DFT results

Ga5Au3La2 [No. 115], neutral gallium monovacancy (site 2 of 4), 30-atom cell, from the pure elements / MACE-MPA-0 (machine-learned potential) / formation energy: 0.68 eV
YCu6Ge2 [P4/mmm], neutral H interstitial, 36-atom cell, from the pure elements / r²SCAN+rVV10 / formation energy: 0.14 eV
Sn3Ag12Mg [No. 123], neutral silver monovacancy (site 1 of 5), 32-atom cell, from the pure elements / DFT-r2SCAN / formation energy: 1.09 eV
HgZnSe2 [Pmn21], neutral Se interstitial, 32-atom cell, from the pure elements / r²SCAN+rVV10+SOC (remark: doubtful: it includes the strain energy of another functional's geometry) / formation energy: 1.37 eV